Relaxed structures from a DFT study of Sn on Zn's site at the threading screw (c-type) dislocation in ZnO (P63mc)

They can include metastable forms and reference structures, such as a clean host or a free molecule. Learned potentials proposed many of the starting structures, and made any amorphous part.

The defect in the dipole's cell (O336SnZn335), relaxed in r2SCAN:
672
Lattice="17.7143 -19.567 2.6031 20.9673 19.567 -2.603 0 0 10.4225" pbc="T T T"
O 27.656 12.108 -1.481
O 18.058 12.101 -1.386
O 16.508 14.845 -1.389
O 21.247 12.118 -1.252
O 24.458 12.118 -1.286
Zn 14.748 10.259 -1.062
O 19.652 14.941 -1.126
O 22.869 14.936 -1.08
Zn 16.388 7.495 -0.854
Zn 27.702 10.227 -0.907
Zn 26.087 7.425 -0.782
Zn 18.005 10.234 -0.783
Zn 16.388 12.97 -0.837
O 21.313 17.743 -0.801
Zn 19.608 7.44 -0.67
Zn 21.232 10.237 -0.669
Zn 24.47 10.235 -0.71
Zn 26.1 13.03 -0.691
Zn 24.484 4.631 -0.555
Zn 17.98 4.662 -0.585
Zn 22.851 7.436 -0.646
Zn 19.62 13.037 -0.626
Zn 22.859 13.031 -0.578
Zn 21.225 4.654 -0.492
Zn 17.99 15.803 -0.49
Zn 21.251 15.82 -0.373
Zn 19.606 1.885 -0.25
O 35.696 1.903 -0.204
O 5.141 4.654 -0.099
Zn 27.671 -0.886 0.141
Zn 1.907 0.9 0.124
Zn 5.139 0.889 0.113
O 32.4 1.963 0.098
O 8.31 4.786 0.091
Zn 14.562 -0.88 0.178
Zn 8.33 0.847 0.199
Zn 37.34 0.899 0.183
O 9.772 2.143 0.18
Zn 34.009 0.915 0.296
O 34.075 4.694 0.254
O 9.993 7.473 0.42
Zn 16.323 -3.66 0.513
Zn 26.013 -3.683 0.52
Zn 6.741 3.668 0.51
O 11.448 -4.655 0.622
O 11.649 4.665 0.606
O 11.594 10.274 0.564
O 30.968 -4.639 0.675
O 30.807 4.65 0.715
Zn 30.913 -1.499 0.802
Zn 11.539 1.555 0.756
O 13.214 7.487 0.787
Zn 27.599 -6.559 0.929
Zn 29.16 -3.839 0.914
Zn 13.114 -3.585 0.856
Zn 9.833 3.937 0.933
Zn 8.284 6.59 0.861
O 29.237 7.439 0.919
O 14.807 10.297 0.919
Zn 32.524 3.657 0.98
O 8.288 -4.625 1.1
O 13.442 2.013 1.078
O 14.829 4.715 1.137
O 16.421 7.489 1.124
O 27.631 10.235 1.071
O 16.404 13.112 1.139
Zn 11.56 -6.507 1.249
O 9.968 -1.719 1.219
O 29.258 1.736 1.215
O 27.615 4.613 1.154
Zn 11.54 6.544 1.219
O 26.025 7.431 1.195
O 18.02 10.289 1.194
Zn 30.844 -6.504 1.332
O 19.607 7.446 1.308
O 22.822 7.44 1.333
O 21.222 10.268 1.309
O 24.43 10.264 1.268
O 26.043 13.083 1.291
Zn 9.949 -9.336 1.39
O 5.119 -4.629 1.42
O 32.897 -2.03 1.449
O 17.981 4.624 1.394
O 24.428 4.612 1.427
Zn 30.919 6.495 1.363
Zn 13.136 9.358 1.386
O 19.622 13.1 1.353
O 22.833 13.081 1.4
Zn 9.975 -3.696 1.519
O 21.2 4.624 1.488
Zn 29.301 9.301 1.545
O 17.988 15.909 1.487
Zn 8.352 -6.522 1.624
O 6.74 -1.821 1.594
O 26.024 1.802 1.583
Zn 29.314 3.709 1.584
Zn 14.724 12.161 1.554
O 21.226 15.887 1.605
Zn 32.504 -3.927 1.699
O 16.337 1.781 1.659
O 19.568 1.815 1.731
O 22.805 1.813 1.725
Zn 13.145 3.843 1.659
Zn 27.689 6.504 1.707
Zn 14.75 6.604 1.656
Zn 16.359 9.367 1.709
O 3.547 -1.823 1.763
O 35.882 -1.825 1.78
Zn 26.063 9.3 1.806
Zn 17.974 12.147 1.85
Zn 27.669 12.07 1.76
Zn 17.964 6.531 1.901
Zn 24.45 6.514 1.944
Zn 19.593 9.327 1.896
Zn 22.834 9.319 1.93
Zn 24.458 12.113 1.947
Zn 16.307 14.954 1.863
Zn 6.773 -3.75 2.021
O 21.16 -0.975 2.05
Zn 16.325 3.733 1.991
Zn 26.082 3.73 2.03
Zn 21.208 6.528 2.003
Zn 21.214 12.121 1.98
O 17.894 -0.986 2.07
O 24.414 -0.984 2.068
O 27.657 -1.05 2.124
O 1.906 0.976 2.108
O 5.16 0.981 2.101
Zn 19.582 14.927 2.104
Zn 3.528 -3.747 2.195
O 14.536 -1.042 2.209
O 8.375 1.013 2.2
O 37.327 0.983 2.173
Zn 19.571 3.741 2.166
Zn 22.822 3.735 2.17
Zn 22.842 14.904 2.152
O 19.552 -3.752 2.349
Zn 8.282 -0.924 2.29
Zn 11.068 -0.631 2.263
Zn 30.431 0.74 2.269
Zn 27.582 0.898 2.254
Zn 14.617 0.967 2.285
O 34.004 1.047 2.345
O 22.803 -3.76 2.359
Zn 34.279 -0.9 2.361
Zn 17.942 0.953 2.444
Zn 24.426 0.956 2.431
Zn 21.22 17.683 2.429
O 19.607 -14.911 2.457
O 21.186 -6.531 2.544
O 16.302 -3.75 2.49
O 26.051 -3.777 2.502
Zn 1.953 -0.951 2.526
Zn 5.163 -0.959 2.464
Zn 21.186 0.954 2.463
O 6.767 3.76 2.5
O 16.349 -14.902 2.56
O 17.973 -12.127 2.643
O 21.215 -12.12 2.608
O 19.582 -9.326 2.639
O 17.952 -6.527 2.603
O 24.433 -6.542 2.642
Zn 37.449 -0.944 2.568
O 24.426 -12.078 2.724
O 22.811 -9.311 2.669
O 30.741 -1.093 2.674
O 11.552 1.13 2.698
O 14.734 -12.102 2.832
O 16.352 -9.335 2.759
O 14.714 -6.574 2.814
O 13.066 -3.797 2.844
Zn 16.266 -1.804 2.839
Zn 19.532 -1.829 2.778
Zn 22.777 -1.835 2.781
Zn 3.531 1.829 2.827
O 8.356 6.579 2.837
O 26.064 -9.336 2.856
O 27.664 -6.571 2.903
O 29.266 -3.851 2.876
Zn 25.999 -1.838 2.87
Zn 6.741 1.83 2.926
O 9.959 3.86 2.884
Zn 17.991 -15.876 3.039
Zn 21.224 -15.887 3.01
O 13.098 -9.324 3.026
Zn 21.172 -4.627 3.047
Zn 35.722 1.824 2.974
O 32.455 3.796 2.967
O 11.471 -12.117 3.14
Zn 17.951 -4.621 3.111
Zn 24.394 -4.634 3.131
Zn 5.115 4.633 3.123
Zn 14.764 -15.878 3.224
Zn 19.602 -13.083 3.197
Zn 22.815 -13.084 3.238
Zn 19.579 -7.445 3.223
Zn 22.786 -7.432 3.248
O 11.485 -6.515 3.229
Zn 9.829 1.931 3.226
O 11.605 6.515 3.201
Zn 16.379 -13.078 3.308
Zn 17.99 -10.274 3.308
Zn 21.195 -10.264 3.267
O 30.909 -6.474 3.317
Zn 14.761 -4.676 3.313
Zn 29.056 -1.928 3.256
O 30.845 6.484 3.344
Zn 24.392 -10.231 3.385
O 9.879 -9.32 3.368
Zn 16.383 -7.458 3.35
Zn 25.992 -7.457 3.43
Zn 27.568 -4.674 3.41
Zn 13.181 -1.938 3.409
Zn 8.263 4.694 3.399
Zn 34.154 4.672 3.432
O 13.208 9.32 3.365
Zn 14.772 -10.251 3.498
O 9.767 -3.841 3.487
Zn 32.618 1.925 3.504
O 29.244 9.295 3.525
O 14.812 12.149 3.531
Zn 13.162 -13.046 3.559
Zn 27.64 -10.225 3.642
O 8.25 -6.554 3.604
O 13.14 3.599 3.626
O 29.12 3.802 3.556
O 14.785 6.479 3.629
Zn 9.93 7.468 3.638
Zn 13.161 -7.457 3.652
O 32.466 -3.683 3.678
O 27.605 6.533 3.687
O 16.402 9.313 3.686
O 27.634 12.095 3.738
Zn 11.551 -10.269 3.806
Zn 29.233 -7.418 3.755
Zn 11.542 -4.632 3.822
Zn 32.26 -1.744 3.759
O 26.022 9.312 3.784
Zn 11.544 10.293 3.798
O 18.014 12.143 3.826
O 16.414 15.004 3.842
Zn 30.901 4.589 3.918
Zn 11.48 4.662 3.86
O 17.991 6.482 3.879
O 24.415 6.48 3.924
O 19.612 9.307 3.873
O 22.826 9.306 3.909
O 24.445 12.135 3.925
Zn 9.948 -7.467 4.019
Zn 30.763 -4.614 3.953
O 6.687 -3.651 4.011
O 11.342 -1.363 3.978
O 30.733 1.372 4.011
O 16.361 3.658 3.969
O 26.007 3.653 4.018
O 21.205 6.492 3.98
Zn 13.123 7.468 4.035
O 21.229 12.129 3.959
O 19.574 3.688 4.144
O 22.791 3.683 4.149
Zn 29.306 7.426 4.137
O 22.858 14.948 4.132
O 19.629 14.957 4.087
O 3.476 -3.68 4.174
O 27.48 0.787 4.233
Zn 14.745 10.282 4.152
O 8.189 -0.788 4.269
O 14.599 0.845 4.283
Zn 12.762 1.741 4.349
Zn 14.683 4.631 4.329
Zn 27.688 10.215 4.314
Zn 16.354 13.088 4.332
Zn 8.279 -4.772 4.386
Zn 9.561 -2.147 4.354
O 5.079 -0.879 4.441
O 33.938 -0.901 4.389
O 17.911 0.897 4.42
O 21.15 0.899 4.441
O 24.354 0.88 4.408
Zn 28.908 2.08 4.394
Zn 27.617 4.732 4.428
Zn 16.343 7.458 4.351
Zn 26.043 7.464 4.436
Zn 17.972 10.261 4.415
O 21.273 17.752 4.405
O 1.872 -0.894 4.501
O 37.298 -0.9 4.533
Zn 19.576 7.451 4.536
Zn 21.212 10.246 4.54
Zn 24.449 10.254 4.502
Zn 26.09 13.044 4.521
Zn 5.114 -4.663 4.647
Zn 17.925 4.656 4.627
Zn 22.823 7.45 4.566
Zn 19.599 13.047 4.579
Zn 22.844 13.042 4.631
Zn 21.182 4.666 4.717
Zn 24.425 4.652 4.654
Zn 17.991 15.859 4.703
O 16.32 -1.876 4.827
O 19.545 -1.879 4.757
O 22.773 -1.892 4.757
O 26.009 -1.901 4.845
O 3.544 1.872 4.807
Zn 16.222 1.869 4.788
Zn 21.239 15.829 4.835
Zn 6.695 -1.876 4.922
Zn 35.604 -1.865 4.933
O 6.838 1.866 4.909
Zn 25.974 1.87 4.89
O 17.981 -15.809 5.02
O 21.231 -15.817 4.99
O 21.183 -4.658 5.025
Zn 3.493 -1.887 5.003
O 35.689 1.836 4.959
Zn 19.524 1.889 4.953
Zn 22.764 1.887 4.965
O 17.938 -4.653 5.089
O 24.442 -4.664 5.112
O 5.163 4.64 5.104
O 14.733 -15.807 5.206
O 19.602 -13.038 5.175
O 22.84 -13.03 5.218
O 21.21 -10.24 5.246
O 19.577 -7.449 5.201
O 22.82 -7.44 5.226
O 29.239 -1.941 5.161
O 10.167 1.889 5.156
O 16.354 -13.035 5.287
O 17.98 -10.26 5.285
O 16.368 -7.489 5.327
O 14.774 -4.78 5.292
Zn 17.943 -0.881 5.292
Zn 21.163 -0.893 5.276
Zn 24.384 -0.898 5.284
Zn 1.914 0.899 5.336
Zn 5.173 0.892 5.329
O 24.445 -10.226 5.361
O 26.068 -7.46 5.407
O 27.698 -4.685 5.384
O 13.318 -2.134 5.382
Zn 27.642 -0.9 5.377
Zn 14.758 -0.837 5.396
Zn 8.513 0.888 5.406
Zn 37.352 0.889 5.394
O 8.418 4.658 5.367
O 34.145 4.757 5.409
Zn 18.004 -17.729 5.455
O 13.117 -12.999 5.534
O 14.729 -10.235 5.476
O 32.701 2.087 5.477
O 27.711 -10.228 5.621
O 13.092 -7.467 5.634
Zn 19.571 -3.676 5.582
Zn 22.8 -3.687 5.589
Zn 34.125 0.775 5.575
O 10.007 7.457 5.617
Zn 19.613 -14.939 5.69
O 29.349 -7.418 5.737
Zn 16.343 -3.66 5.701
Zn 26.038 -3.676 5.732
Zn 6.756 3.665 5.741
Zn 16.391 -14.938 5.8
Zn 21.209 -12.119 5.841
O 11.49 -10.269 5.787
Zn 17.979 -6.481 5.83
Zn 21.191 -6.484 5.778
O 11.44 -4.656 5.818
O 11.636 4.661 5.832
O 11.598 10.264 5.777
Zn 18 -12.137 5.879
Zn 19.594 -9.303 5.872
Zn 22.802 -9.29 5.907
Zn 24.419 -6.487 5.873
O 31.009 -4.559 5.946
O 30.802 4.61 5.914
Zn 24.401 -12.095 5.972
Zn 16.399 -9.336 5.996
O 9.874 -7.474 6.002
Zn 11.552 -1.537 5.966
Zn 30.924 1.52 6.016
O 13.201 7.463 6.01
Zn 14.789 -12.115 6.058
Zn 26.03 -9.309 6.089
Zn 14.801 -6.583 6.068
Zn 27.64 -6.506 6.125
Zn 13.255 -3.928 6.137
Zn 29.252 -3.627 6.091
Zn 9.968 3.596 6.074
Zn 8.339 6.501 6.054
O 29.237 7.451 6.119
O 14.806 10.279 6.13
Zn 32.63 3.879 6.248
Zn 13.158 -9.337 6.256
O 9.651 -2.002 6.296
O 28.99 1.934 6.341
O 14.805 4.632 6.301
O 16.404 7.459 6.328
O 27.651 10.272 6.292
O 16.445 13.038 6.31
Zn 11.555 -12.146 6.383
Zn 11.548 -6.534 6.433
O 8.264 -4.702 6.36
O 13.129 1.732 6.415
O 27.601 4.675 6.405
O 26.02 7.462 6.414
O 18.026 10.252 6.392
Zn 11.526 6.513 6.457
Zn 30.907 6.489 6.546
O 19.609 7.438 6.515
O 22.825 7.441 6.545
O 21.231 10.259 6.519
O 24.437 10.274 6.48
O 26.066 13.095 6.5
Zn 9.95 -9.345 6.599
Zn 30.864 -6.427 6.558
O 5.111 -4.614 6.627
O 17.979 4.631 6.61
O 24.424 4.617 6.634
Zn 13.138 9.338 6.594
O 19.642 13.076 6.559
O 22.851 13.078 6.609
Zn 13.116 3.708 6.721
O 21.202 4.626 6.697
O 18.076 15.903 6.693
O 16.36 1.827 6.785
Zn 14.737 6.528 6.828
Zn 29.313 9.313 6.757
Zn 14.742 12.145 6.753
O 21.277 15.88 6.814
Zn 8.339 -6.593 6.874
Zn 9.949 -3.83 6.876
Zn 32.493 -3.544 6.859
O 6.761 -1.771 6.893
O 35.764 -1.774 6.92
O 32.614 -1.564 6.924
O 19.565 1.825 6.934
O 22.793 1.82 6.945
O 26.018 1.784 6.863
Zn 29.28 3.782 6.916
Zn 27.684 6.562 6.948
Zn 16.357 9.339 6.907
O 3.534 -1.811 6.982
Zn 26.078 9.334 7.024
Zn 17.962 6.537 7.11
Zn 19.604 9.316 7.105
Zn 22.846 9.319 7.142
Zn 18.007 12.097 7.058
Zn 16.447 14.83 7.053
Zn 6.768 -3.724 7.22
Zn 26.075 3.725 7.236
Zn 16.323 3.756 7.214
Zn 21.211 6.528 7.213
Zn 24.455 6.519 7.158
Zn 21.239 12.11 7.191
Zn 24.483 12.124 7.158
O 17.913 -0.971 7.279
O 21.14 -0.968 7.258
O 24.333 -0.983 7.265
O 1.92 0.982 7.317
O 5.187 0.995 7.312
Zn 19.653 14.888 7.318
O 17.993 -17.694 7.436
Zn 3.522 -3.738 7.41
O 14.71 -0.998 7.395
O 27.497 -1.037 7.373
O 37.353 1.001 7.377
O 8.544 1.05 7.438
Zn 19.573 3.748 7.372
Zn 22.823 3.741 7.389
Zn 22.891 14.897 7.363
Zn 8.484 -0.959 7.513
Zn 12.018 0.658 7.464
Zn 14.814 0.938 7.485
Zn 27.709 0.94 7.488
O 22.794 -3.767 7.571
O 19.558 -3.75 7.563
Zn 24.414 0.949 7.649
Zn 17.945 0.968 7.641
O 34.144 1.053 7.567
Zn 21.364 17.671 7.642
O 19.613 -14.923 7.669
O 16.317 -3.75 7.693
O 26.031 -3.791 7.72
Zn 1.924 -0.947 7.728
Zn 5.158 -0.944 7.685
Zn 37.379 -0.938 7.727
Zn 21.176 0.959 7.675
O 6.779 3.758 7.719
O 16.35 -14.928 7.778
O 21.226 -12.135 7.82
O 17.959 -6.535 7.811
O 21.191 -6.545 7.756
Zn 34.258 -0.875 7.785
O 17.977 -12.139 7.856
O 24.464 -12.134 7.946
O 19.587 -9.338 7.851
O 22.823 -9.338 7.884
O 24.431 -6.561 7.853
O 11.541 -1.105 7.901
Sn 30.96 -0.872 7.864
O 14.758 -12.083 8.035
O 16.362 -9.332 7.972
O 14.733 -6.567 8.044
Zn 19.533 -1.828 8
Zn 22.73 -1.846 8.003
O 30.946 1.179 7.977
Zn 3.55 1.834 8.033
O 8.367 6.58 8.029
O 26.064 -9.364 8.064
O 27.659 -6.623 8.099
O 29.247 -3.918 8.085
O 13.129 -3.846 8.088
Zn 25.87 -1.854 8.082
Zn 16.34 -1.821 8.117
Zn 6.816 1.811 8.074
O 10.017 3.807 8.062
Zn 21.236 -15.891 8.22
O 13.101 -9.322 8.236
Zn 35.788 1.858 8.237
O 32.51 3.849 8.196
Zn 17.998 -15.891 8.255
Zn 24.375 -4.656 8.34
Zn 17.964 -4.632 8.312
Zn 21.168 -4.642 8.258
Zn 5.129 4.624 8.345
Zn 14.757 -15.928 8.409
Zn 19.607 -13.093 8.409
O 11.481 -12.121 8.366
Zn 19.583 -7.457 8.435
O 11.486 -6.5 8.415
Zn 28.818 -2.061 8.401
Zn 13.258 -1.916 8.421
O 11.6 6.522 8.437
Zn 16.379 -13.096 8.513
Zn 22.825 -13.099 8.454
Zn 17.993 -10.286 8.523
Zn 21.199 -10.278 8.479
Zn 22.788 -7.456 8.459
O 30.927 -6.475 8.541
Zn 8.322 4.683 8.535
O 30.848 6.486 8.527
Zn 24.406 -10.276 8.592
O 9.885 -9.3 8.58
Zn 16.4 -7.465 8.578
Zn 25.986 -7.489 8.637
Zn 14.823 -4.683 8.601
Zn 27.541 -4.741 8.586
Zn 9.901 1.947 8.628
Zn 32.662 1.911 8.591
O 13.203 9.325 8.575
Zn 14.781 -10.24 8.714
O 13.321 3.851 8.69
Zn 34.208 4.679 8.705
O 29.251 9.284 8.735
O 14.818 12.125 8.737
Zn 13.2 -13.008 8.785
Zn 27.645 -10.245 8.847
O 8.307 -6.464 8.848
O 9.956 -3.58 8.844
O 14.837 6.561 8.808
Zn 13.161 -7.453 8.852
O 32.636 -3.715 8.897
O 29.289 3.609 8.889
O 27.653 6.459 8.922
Zn 9.922 7.461 8.859
O 16.424 9.334 8.888
Zn 11.552 -10.263 9.019
Zn 29.249 -7.422 8.958
Zn 11.545 4.639 9.032
O 26.046 9.287 8.999
Zn 11.529 10.268 9.006
Zn 11.612 -4.648 9.073
Zn 30.863 -4.581 9.096
O 18.014 6.486 9.092
O 24.442 6.463 9.136
O 19.638 9.29 9.084
O 22.843 9.294 9.121
O 6.735 -3.648 9.198
O 11.744 1.38 9.185
O 26.058 3.638 9.215
O 16.403 3.657 9.204
Zn 30.979 4.623 9.163
O 21.231 6.48 9.192
Zn 13.137 7.47 9.227
Zn 9.97 -7.451 9.253
O 3.523 -3.683 9.388
O 19.615 3.681 9.352
O 22.836 3.673 9.367
Zn 29.324 7.419 9.365
O 8.508 -0.835 9.51
O 14.897 0.796 9.466
O 27.798 0.826 9.485
Zn 6.75 -7.443 9.569
Zn 8.416 -4.616 9.551
Zn 10.351 -1.726 9.575
O 18.013 0.883 9.62
O 24.472 0.875 9.628
Zn 29.58 1.77 9.587
Zn 13.528 2.156 9.557
Zn 27.731 4.61 9.603
Zn 14.812 4.777 9.586
O 1.983 -0.887 9.704
O 5.199 -0.886 9.66
O 37.518 -0.858 9.701
O 31.722 -0.765 9.694
O 34.51 -0.778 9.742
O 21.223 0.892 9.654
Zn 5.176 -4.649 9.86
Zn 33.115 -2.114 9.906
Zn 6.886 -1.859 10.019
O 19.53 -1.874 9.98
O 22.792 -1.885 9.982
Zn 26.16 1.836 10.012
O 3.528 1.88 10.013
O 16.237 -1.861 10.101
O 26.05 -1.898 10.061
O 6.763 1.882 10.062
Zn 16.399 1.88 10.11
O 17.994 -15.807 10.234
O 21.241 -15.811 10.198
O 21.169 -4.654 10.236
Zn 3.598 -1.887 10.204
Zn 35.987 -1.926 10.234
Zn 22.853 1.869 10.166
O 24.423 -4.666 10.319
O 17.91 -4.644 10.294
O 14.749 -15.786 10.395
O 19.6 -13.03 10.386
O 22.837 -13.038 10.431
O 19.56 -7.441 10.413
O 22.805 -7.441 10.436
O 29.213 -2.098 10.387
O 12.904 -1.882 10.352
O 16.358 -13.02 10.492
O 17.964 -10.239 10.499
O 21.2 -10.239 10.457
Zn 17.905 -0.886 10.51
Zn 21.162 -0.897 10.493
Zn 24.408 -0.895 10.512
O 24.431 -10.237 10.567
O 26.035 -7.485 10.614
O 16.326 -7.441 10.552
O 27.624 -4.754 10.565
O 14.66 -4.652 10.57
Zn 18.024 -17.729 10.679
O 14.726 -10.222 10.689
O 13.134 -12.998 10.758
O 27.696 -10.239 10.83
O 13.077 -7.455 10.83
Zn 19.552 -3.678 10.794
Zn 22.786 -3.687 10.803
Zn 19.624 -14.933 10.901
O 29.315 -7.444 10.943
Zn 16.405 -14.924 10.999
O 11.49 -10.26 10.996
Zn 17.965 -6.471 11.049
Zn 21.179 -6.481 10.989
Zn 18.001 -12.12 11.088
Zn 21.211 -12.119 11.053
Zn 19.589 -9.297 11.084
Zn 22.796 -9.293 11.115
Zn 24.403 -6.489 11.085
Zn 24.408 -12.11 11.171
Zn 16.383 -9.299 11.207
O 9.886 -7.461 11.228
Zn 14.801 -12.099 11.278
Zn 26.013 -9.33 11.301
Zn 14.744 -6.495 11.262
Zn 13.155 -9.317 11.468
Zn 11.558 -12.139 11.581
O 17.994 -17.68 12.659
